Q: What does r²SCAN+rVV10 give for Y6PtI10 (P-1)?
A: The atomic volume is 36.9 Å^3/atom.

Task: estimate the r²SCAN+rVV10 result for HgCrF8 (P-1).
Answer: atomic volume 13.0 Å^3/atom

Task: estimate the r2SCAN result for Lu2Ni2Al (Immm).
Answer: atomic volume 17.5 Å^3/atom

Q: What does r2SCAN give for Rb4K3NaO4 (P-43m)?
A: The atomic volume is 22.6 Å^3/atom.